Computed values

[HSE] V_O + 2 H near the a-Al₂O₃/a-InGaZnO₄ interface, distance from interface 2 into the amorphous Al₂O₃: 1.4 Å (remark: one site in one model; a nearby site is lower; a lower state of another sort isn't counted; a lower structure may be missing; the passivant doesn't stay bonded at the defect; includes a wider rearrangement of the stack; an unsure charge correction; not checked against measurements): ΔE of the passivation reaction with H₂ molecules as reference, EF = midgap of a-InGaZnO₄ (ΔE < 0 exothermic) = -3.26 eV
[r²SCAN] an O vacancy with added H near the interface of amorphous SiO2 on amorphous InGaZnO4 (model 2), 3.2 Å into the amorphous InGaZnO4 from interface 1 (remark: one site in one model; a nearby site is lower; a lower state of another sort isn't counted; a lower structure may be missing; the passivant doesn't stay bonded at the defect; includes a wider rearrangement of the stack; an unsure charge correction; not checked against measurements): ΔE of the passivation reaction with H₂ molecules as reference, EF = midgap of a-InGaZnO₄ (ΔE < 0 exothermic) = -3.00 eV
[HSE] oxygen vacancy complexed with hydrogen in the vicinity of the interface of amorphous Al₂O₃ with bixbyite-type In₂O₃(001), 2.4 Å away from interface 1, within the bixbyite In₂O₃ (remark: one site in one model; the passivant doesn't stay bonded at the defect; its depth differs with its charge; not checked against measurements): passivation reaction energy Er w.r.t. molecular H₂, with the Fermi level midway between the VBM and CBM of In₂O₃ in the bixbyite structure (negative values exothermic) = -1.48 eV